compound & symmetry & method & C_abs/V of a small sphere in water (400–700 nm) [μm²/μm³] & C_abs/V of a small sphere in water (700–1350 nm) [μm²/μm³] \\
\hline
LaSc₃Al₈ & P3m1, #156 & r2SCAN & 12 & 4.5 \\